BaHfWN4 [P21/m] by r2SCAN shifted to the HSE06 gap -> direct absorption onset at α = 1 μm⁻¹ 3.06 eV, calculated optical absorption onset relative to E$_g$ 0.03 eV, direct absorption onset at α = 10 μm⁻¹ 3.88 eV, 589 nm absorption coefficient due to k-conserving transitions 0.00 per μm, photovoltaic efficiency limit of a 0.5 μm film from direct optical transitions 3.2 %
La3O3(PO4) [C2/m] by r2SCAN shifted to the HSE06 gap -> direct absorption onset at α = 1 μm⁻¹ 5.87 eV, calculated optical absorption onset relative to E$_g$ 0.30 eV, direct absorption onset at α = 10 μm⁻¹ 6.77 eV, 589 nm absorption coefficient due to k-conserving transitions 0.00 per μm, photovoltaic efficiency limit of a 0.5 μm film from direct optical transitions 0.0 %
lithium thallium tin fluoride (LiTlSnF$_4$) [P2$_1$/m, no. 11] by r2SCAN shifted to the HSE06 gap -> direct absorption onset at α = 1 μm⁻¹ 3.85 eV, calculated optical absorption onset relative to E$_g$ 0.11 eV, direct absorption onset at α = 10 μm⁻¹ 3.88 eV, 589 nm absorption coefficient due to k-conserving transitions 0.00 per μm, photovoltaic efficiency limit of a 0.5 μm film from direct optical transitions 0.2 %
C$_{12}$H$_{34}$Cl$_2$N$_2$O$_2$ [P$\bar{1}$, no. 2] by r2SCAN+rVV10 shifted to the HSE06 gap -> direct absorption onset at α = 1 μm⁻¹ 7.16 eV, calculated optical absorption onset relative to E$_g$ 0.12 eV, direct absorption onset at α = 10 μm⁻¹ 7.40 eV, 589 nm absorption coefficient due to k-conserving transitions 0.00 per μm, photovoltaic efficiency limit of a 0.5 μm film from direct optical transitions 0.0 %
C$_{16}$H$_{26}$N$_2$O$_7$ [P1, no. 1] by r2SCAN+rVV10 shifted to the HSE06 gap -> direct absorption onset at α = 1 μm⁻¹ 5.42 eV, calculated optical absorption onset relative to E$_g$ 0.03 eV, direct absorption onset at α = 10 μm⁻¹ 5.74 eV, 589 nm absorption coefficient due to k-conserving transitions 0.00 per μm, photovoltaic efficiency limit of a 0.5 μm film from direct optical transitions 0.0 %
Cs$_2$Rb$_2$P$_2$O$_7$ [C2/m, no. 12] by r2SCAN shifted to the HSE06 gap -> direct absorption onset at α = 1 μm⁻¹ 7.52 eV, calculated optical absorption onset relative to E$_g$ 1.20 eV, direct absorption onset at α = 10 μm⁻¹ 7.99 eV, 589 nm absorption coefficient due to k-conserving transitions 0.00 per μm, photovoltaic efficiency limit of a 0.5 μm film from direct optical transitions 0.0 %
tantalum vanadium fluoride (Ta$_2$VF$_{12}$) [P$\bar{1}$, no. 2] by r2SCAN+U+rVV10 shifted to the HSE06 gap -> direct absorption onset at α = 1 μm⁻¹ 3.10 eV, calculated optical absorption onset relative to E$_g$ 0.04 eV, direct absorption onset at α = 10 μm⁻¹ 3.18 eV, 589 nm absorption coefficient due to k-conserving transitions 0.00 per μm, photovoltaic efficiency limit of a 0.5 μm film from direct optical transitions 2.7 %
terbium oxysulfide (Tb$_2$O$_2$S) [P$\bar{3}$m1, no. 164] by r2SCAN shifted to the HSE06 gap (remark: 4f levels left out) -> direct absorption onset at α = 1 μm⁻¹ 4.78 eV, calculated optical absorption onset relative to E$_g$ 0.72 eV, direct absorption onset at α = 10 μm⁻¹ 5.44 eV, 589 nm absorption coefficient due to k-conserving transitions 0.00 per μm, photovoltaic efficiency limit of a 0.5 μm film from direct optical transitions 0.0 %